Task: estimate the r2SCAN+rVV10 result for SiMeCl3 adsorbed on hydroxylated monoclinic ZrO2(-111), with 4.5 bridging OH per nm² (coverage 0.75 per nm², intact) (remark: partly dissociated, with a bond stretched by over 18%; at best metastable, as a reacted form is lower in r2SCAN+rVV10; a bond of the surface opens).
Answer: Bader net charge on the adsorbed molecule or its fragments 0.12 e and E$_{vac}$(after adsorption) − E$_{vac}$(before adsorption) 0.53 eV

Q: What does HSE06 on r2SCAN geometries give for S-substituted β-Ga$_{2}$O$_{3}$ (C2/m, S on O sites, S/(S+O) = 5.56 at.%, 3.2×10²¹ cm⁻³) (periodic array of neutral dopants, site beside 3 Ga (1 of them tetrahedral), at the undoped r2SCAN lattice, no spin-orbit coupling) (remark: not checked against measurements; the valence band edge is ill-defined)?
A: The ΔE on doping of the lowest split VBM level is -0.234 eV, the SW of the lowest VBM sublevel is 55 %, the change in energy with doping of the next-to-lowest level arising from valence band edge splitting is 0.873 eV and the VBM spectral weight (second split component from the bottom) is 30 %.

Task: estimate the optB88-vdW on rev-vdW-DF2 geometries result for an ordered monolayer of the amine C8H19N (R-NH2 → RNH2*, R = octyl) on clean (111) facet of Cu$_{2}$O (3.23 molecules per nm², 1 per cell) (remark: this kind of calculation missed its lab check; such changes were mostly too negative; a non-stoichiometric surface may be more stable; includes a rearrangement of the surface).
Answer: work function shift ΔΦ on coating (vacuum-level step, excluding band bending) -2.48 eV

Task: estimate the CCSD(T)//ωB97X-D3(BJ) result for the gas-phase dissociative ionization e⁻ + W(CO)(N2) → W(CO) + N2⁺ + 2 e⁻ (remark: not checked against measurements; a ground state's spin is unsure).
Answer: minimum energy thermochemically required for the reaction at 0 K 16.28 eV

Task: estimate the CCSD(T)//ωB97X-D3(BJ) result for gaseous AlOI (name: iodooxoaluminium) (remark: not checked against measurements).
Answer: VIE 9.89 eV, ionization energy (adiabatic) 9.64 eV, EA_v 0.91 eV, AEA 1.80 eV and E(neutral) − E(anion) at the anion's equilibrium geometry 2.48 eV

Task: estimate the r2SCAN+rVV10 result for HCl-adsorbed a-HfO$_{2}$ (15.1 HCl/nm², initially bare surface) (1.20 nm² cell) (remark: a rebuilt layer, which a real surface needn't reach; one patch of a glass that a learned potential made).
Answer: average Bader atomic charge before the modification, for lifted surface Hf bonded to 5 of the added Cl 2.66 e, ⟨q$_{Bader}$⟩ after modification, lifted surface Hf bonded to 5 added Cl 2.55 e, average pre-modification Hf–O bond distance over the unbroken backbonds of lifted surface Hf coordinated to 5 added Cl 2.071 Å and ⟨d(Hf–O)⟩ after modification (unbroken back bonds, lifted surface Hf bound to 5 added Cl) 2.138 Å

Q: What does PBEsol on HSE06 geometries give for Ga on Si's site next to interstitial H in alpha-quartz SiO2 [P3221] (charge +1, spin 1/2, about C1 symmetry, nucleus: O with 2 Si at 1.58 to 1.64 Å, 2.56 Å from the atom with the most spin) (remark: HSE06, which gave the structure, may spread the hole too far)?
A: The isotropic hyperfine parameter a for ¹⁷O is -1.31 MHz, the b(¹⁷O) in A∥ = a + 2b is -11.2 MHz, the ¹⁷O NQCC is -4.75 MHz and the Voronoi spin population of the atom is 0.067 electrons.

Task: estimate the GGA-PBEsol result for wurtzite GaN with Dy on 16.7% of the cation sites (stress-free, one quasi-random Ga40Dy8N48 cell) (remark: not checked against measurements).
Answer: clamped static relative permittivity perpendicular to the c axis 11.14 and κ$_{33}$ (static, fixed strain) 13.07